matlockite-type SrFCl (P4/nmm)
functional: GLLB-SC
remark: doubtful
harmonic mean of the directional hole effective masses: 1.858 m_e